Simulation summary

pristine Cu(111) compared to a-SiO2 with a surface OH density of 4.1 per nm², initial uptake of HfCl4 after the inhibitor pyrrole (100 Pa; a layer with a one-molecule gap in each cell wherever it stays), at 10 Pa precursor
functional: transition-state theory on r²SCAN+rVV10 (no better than guessing on published processes)
remark: this method missed its lab check on sticking probabilities; first steps on ideal surfaces, not a film's selectivity; one patch of a glass that a learned potential made; the limits are for a further step that takes 1 s or no time; the slab has a lower form; this approach missed its lab check on selectivity; uptake on Cu(111) is rough; uptake on SiO2 is rough
lower limit of log10 of the uptake rate on Cu(111) over that on SiO2 (350 °C): -2.3
upper limit of log10 of the uptake rate on Cu(111) over that on SiO2 (350 °C): 0.0